When SrReF6 [R-3] is calculated with SevenNet-0+D3(BJ) (machine-learned potential) (remark: doubtful: it relaxed to a cell whose proportions differ from the given one's by over 8%), the volume is 17.3 A^3/atom. We ran TPSSh on GaAlB₂N₄ [Cm] (-2.4% equibiaxial strain in (100)) and found that its computed minimum vertical band gap is 4.848 eV. We ran r2SCAN on SnZnS₂ [R-3m] and found that its crystallographic density Dx is 5.098 g cm⁻³, its average distance from each atom to its closest neighbor is 2.662 Å, its a is 3.834 Å, its length of lattice vector c is 19.06 Å and its mean Zn-site bond distance (CN = 12) is 3.213 Å. When Ge₈SiC [Imm2] is calculated with r2SCAN+D3(BJ)-ATM (remark: doubtful: it includes the strain energy of another functional's geometry), the enthalpy of formation is 0.26 eV atom⁻¹. We ran PET-OMat-S (machine-learned potential) on Cd₂HgMnS₄ [R3m] (remark: not the ground state) and found that its incompressibility is 54 GPa. We ran r2SCAN on BaSrCdCl6 [Imm2] and found that its volume is 28.2 A^3/atom. When In4NSb3 [R3m] is calculated with r2SCAN+SOC, the volume is 30.0 A^3/atom. When LaAuSb [P3m1] is calculated with HSE06, the θD^el is 236.0 K. We ran PET-OMat-S (machine-learned potential) on HgZn₂Te₃ [C222₁] and found that its isotropic shear modulus μ (Hill approximation) is 18.64 GPa, its VRH-averaged elastic modulus E is 48.22 GPa, its Poisson's ratio (Voigt–Reuss–Hill average) is 0.294, its speed of sound (longitudinal, polycrystalline) is 3.203 km s⁻¹, its transverse sound velocity vt of the polycrystalline aggregate is 1.731 km s⁻¹ and its θD^el is 181.6 K. When YLuNi₂Sb₂ [P-4m2] (1/1 superlattice) is calculated with LDA, the volume is 19.4 A^3/atom. We ran r2SCAN on MgAg2SnSe3Te [Cm] and found that its enthalpy of formation is -0.52 eV atom⁻¹. When ordered AuMg₀.₅Zn₀.₅ [P4/mmm] (lattice fixed to that of Au₂AgZn) is calculated with HSE06, the computed energy band gap is 0.00 eV. We ran SCAN+rVV10 on AgSbS [C2/m] (pressure: 3 GPa) and found that its volume is 22.0 A^3/atom. We ran LDA on Rb₂AuCuSe₂ [C2/m] and found that its volume is 31.4 A^3/atom. We ran PBEsol on CoSi₂ [Cmce] and found that its computed energy band gap is 0.00 eV. We ran HSE06 on YRhAuCu [Pmmm] and found that its enthalpy of formation is -0.64 eV atom⁻¹. We ran vdW-DF3-opt1 on Ca₂Sn₃PbTe₆ [C2] (remark: doubtful) and found that its CBM effective mass is 0.14 mₑ. We ran PBEsol on SrSWO₆ [P3] and found that its CBM effective mass is 1.76 mₑ. We ran LDA+SOC on ZrAgZn₂ [F-43m] and found that its N(E) within ~0.2 eV of EF is 0.384 states/eV per atom and its mean carrier speed at the Fermi energy is 6.118 10⁵ m/s. When Y₂Cu₃Al [Cm] is calculated with r2SCAN, the ρ(300 K) is 53.9 μΩ-cm. When Cu₂SiS₃ [Cmc2₁] (ε_[100] = +1%, uniaxial) is calculated with HSE06, the volume is 17.9 A^3/atom. When CaFe₂Si₂ [I4/mmm] (ε_[100] = -1%, uniaxial) is calculated with HSE06 (remark: doubtful), the strain energy is 0.559 meV/atom and the σ (uniaxial, tension positive) is -1.057 GPa. We ran PBEsol on CsKPdCl₄ [Pmmm] (under biaxial strain of +3% in the (001) plane, other dimensions fixed) and found that its static relative permittivity is 6.0. We ran r2SCAN+D3(BJ)-ATM on Sr₂PtO₄ [Cmmm] and found that its static relative permittivity is 10.2.